DFT results

Ge [Fd$\bar{3}$m], Al on Ge's site at the intrinsic stacking fault on (111), defect charge 0, associated carrier present (high-doping regime), vs. its site in the bulk
functional: PBEsol on rescaled r2SCAN geometries (VASP)
remark: not checked against measurements
E$_{site}$ at d = 0.4 Å from the fault center (hexagonal layer): -0.046 eV
E$_{site}$ at d = 2.9 Å from the fault center (hexagonal layer): -0.038 eV

SiC [P63mc], N on C's site at the double Shockley stacking fault (6,2) on (0001), 4H polytype, Zhdanov numbers counted towards the Si face, charge +1, relative to its hexagonal site in the bulk on the polar fault's lower-energy side
functional: PBEsol on rescaled r2SCAN geometries (VASP)
remark: not checked against measurements; uncertain by about 0.01 eV from the potential step across the fault
site energy at 0.9 Å from the fault center toward the cation face (cubic stacking): 0.153 eV
site energy at 1.6 Å from the fault center toward the anion face (cubic stacking): 0.092 eV
site energy at 4.1 Å from the fault center toward the anion face (cubic stacking): 0.039 eV

AlN [F-43m], Se on N's site at the intrinsic stacking fault on (111), charge +1, relative to its site in the bulk on the polar fault's lower-energy side
functional: PBEsol on rescaled r2SCAN geometries (VASP)
remark: not checked against measurements; uncertain by about 0.02 eV from the potential step across the fault
site energy at 0.3 Å from the fault center toward the anion face (hexagonal stacking): 0.518 eV
segregation energy in a hexagonally stacked layer 2.2 Å from the fault centre towards the cation face: 0.132 eV
site energy at 4.7 Å from the fault center toward the cation face (cubic stacking): -0.116 eV

AlP [F$\bar{4}$3m], Sn on Al's site at the intrinsic stacking fault on (111), q = +1, with respect to the same defect in the bulk on the polar fault's low-energy side
functional: PBEsol on rescaled r2SCAN geometries (VASP)
remark: not checked against measurements; uncertain by about 0.005 eV from the potential step across the fault
segregation energy in a hexagonally stacked layer 0.4 Å from the fault centre towards the cation face: 0.042 eV
site energy at 2.8 Å from the fault center toward the anion face (hexagonal stacking): 0.053 eV
site energy at 3.6 Å from the fault center toward the cation face (cubic stacking): 0.023 eV

Al [Fm-3m], Mo on Al's site at the coherent twin boundary on (111), relative to its site in the bulk
functional: r2SCAN (VASP)
remark: not checked against measurements; the reference site may not be converged
E$_{site}$ at d = 0.0 Å from the fault center (hexagonal layer): -0.057 eV
segregation energy in a cubic-stacked layer 2.3 Å from the fault centre: 0.196 eV
segregation energy in a cubic-stacked layer 4.6 Å from the fault centre: 0.037 eV
segregation energy in a cubic-stacked layer 6.9 Å from the fault centre: 0.066 eV

Au [Fm$\bar{3}$m], Ca on Au's site at the intrinsic stacking fault on (111), with respect to the same site in the bulk
functional: r2SCAN (VASP)
remark: not checked against measurements
E$_{site}$ at d = 1.2 Å from the fault center (hexagonal layer): -0.044 eV
segregation energy in a cubic-stacked layer 3.6 Å from the fault centre: -0.027 eV
segregation energy in a cubic-stacked layer 6.0 Å from the fault centre: -0.001 eV
segregation energy in a cubic-stacked layer 10.7 Å from the fault centre: 0.001 eV

InSb [F$\bar{4}$3m], B on In's site at the intrinsic stacking fault on (111), charge state 0, relative to its bulk site
functional: HSE06 on r2SCAN geometries (VASP)
remark: not checked against measurements; the reference site may not be converged
segregation energy in a hexagonally stacked layer 0.5 Å from the fault centre towards the cation face: 0.035 eV
site energy at 3.3 Å from the fault center toward the anion face (hexagonal stacking): 0.057 eV
site energy at 4.3 Å from the fault center toward the cation face (cubic stacking): 0.001 eV

InP [F$\bar{4}$3m], Ca on In's site at the intrinsic stacking fault on (111), q = -1, with respect to the same defect in the bulk on the polar fault's low-energy side
functional: HSE06 on r2SCAN geometries (VASP)
remark: not checked against measurements; uncertain by about 0.005 eV from the potential step across the fault
segregation energy in a hexagonally stacked layer 0.4 Å from the fault centre towards the cation face: -0.059 eV
site energy at 3.0 Å from the fault center toward the anion face (hexagonal stacking): -0.036 eV

AsGa [F$\bar{4}$3m], interstitial H at the antiphase boundary on (110), boundary laterally shifted from the ideal geometry, q = +1, referenced to the defect's lowest-energy bulk site
functional: HSE06 on r2SCAN geometries (VASP)
remark: not checked against measurements
site energy at 0.0 Å from the fault center with 2 Ga neighbors: -0.784 eV

InAs [F-43m], Si on In's site at the intrinsic stacking fault on (111), charge +1, relative to its site in the bulk on the polar fault's lower-energy side
functional: PBEsol on rescaled r2SCAN geometries (VASP)
remark: not checked against measurements; uncertain by about 0.005 eV from the potential step across the fault
segregation energy in a hexagonally stacked layer 0.4 Å from the fault centre towards the cation face: 0.020 eV
site energy at 3.1 Å from the fault center toward the anion face (hexagonal stacking): 0.048 eV
site energy at 4.0 Å from the fault center toward the cation face (cubic stacking): -0.008 eV

Si [Fd$\bar{3}$m], C on Si's site at the extrinsic stacking fault on (111), charge state 0, relative to its bulk site
functional: PBEsol on rescaled r2SCAN geometries (VASP)
remark: not checked against measurements
segregation energy in a cubic-stacked layer 1.2 Å from the fault centre: 0.019 eV
E$_{site}$ at d = 2.0 Å from the fault center (hexagonal layer): 0.036 eV
segregation energy in a cubic-stacked layer 5.1 Å from the fault centre: 0.000 eV

C [Fd$\bar{3}$m], As on C's site at the intrinsic stacking fault on (111), charge state +1, relative to its bulk site
functional: r2SCAN (VASP)
remark: not checked against measurements
E$_{site}$ at d = 0.3 Å from the fault center (hexagonal layer): -0.452 eV
E$_{site}$ at d = 1.8 Å from the fault center (hexagonal layer): -0.269 eV
segregation energy in a cubic-stacked layer 2.3 Å from the fault centre: -0.169 eV
segregation energy in a cubic-stacked layer 3.9 Å from the fault centre: 0.014 eV
segregation energy in a cubic-stacked layer 10.1 Å from the fault centre: 0.000 eV